{"formula": "Hf₃AsN₃", "sg": "C2/m, no. 12", "xc": "r²SCAN", "modulus of rigidity (G) [GPa]": 86, "Young modulus [GPa]": 219}
{"formula": "Pd-Ga compound PdGa₂", "sg": "Im-3m, no. 229", "xc": "r²SCAN", "modulus of rigidity (G) [GPa]": 41, "Young modulus [GPa]": 110}
{"formula": "KZr5Se6", "sg": "P-6m2", "xc": "GGA-PBEsol", "modulus of rigidity (G) [GPa]": 56, "Young modulus [GPa]": 139}
{"formula": "Co-Rh compound Co₂Rh", "sg": "C2/m, no. 12", "xc": "r²SCAN", "modulus of rigidity (G) [GPa]": 86, "Young modulus [GPa]": 227}
{"formula": "K₂Ba(VO)₂(P₂O₇)₂", "sg": "Cm, no. 8", "xc": "r2SCAN+U", "modulus of rigidity (G) [GPa]": 30, "Young modulus [GPa]": 76}
{"formula": "ordered Ga₀.₅Al₀.₅Te", "sg": "R3m, no. 160", "xc": "r²SCAN", "modulus of rigidity (G) [GPa]": 12, "Young modulus [GPa]": 29}
{"formula": "Ag2Te3O8", "sg": "P21/c", "xc": "r²SCAN", "modulus of rigidity (G) [GPa]": 29, "Young modulus [GPa]": 72}
{"formula": "sodium copper selenide NaCuSe", "sg": "P4/nmm, no. 129", "xc": "r²SCAN", "modulus of rigidity (G) [GPa]": 23, "Young modulus [GPa]": 60}
{"formula": "zinc gallium sulfide Zn₂Ga₂S₅", "sg": "P1, no. 1", "xc": "r²SCAN", "modulus of rigidity (G) [GPa]": 30, "Young modulus [GPa]": 76}
{"formula": "Cs2C14Te3", "sg": "P-1", "xc": "r2SCAN+rVV10", "modulus of rigidity (G) [GPa]": 39, "Young modulus [GPa]": 96}
{"formula": "InGaN2", "sg": "P-4m2", "xc": "r²SCAN", "modulus of rigidity (G) [GPa]": 76, "Young modulus [GPa]": 198}
{"formula": "ordered AuGa₀.₅Al₁.₅", "sg": "Pn-3m, no. 224", "xc": "r²SCAN", "modulus of rigidity (G) [GPa]": 38, "Young modulus [GPa]": 103}